Simulation summary

crystal; case; method; largest angle subtended at Ru by C and N [deg]
gaseous Ru(CO)3(NMe3); name: tricarbonyl(trimethylamine)ruthenium; ωB97X-D3(BJ); 172
gaseous Ru(CO)3(py); name: tricarbonyl(pyridine)ruthenium; ωB97X-D3(BJ); 172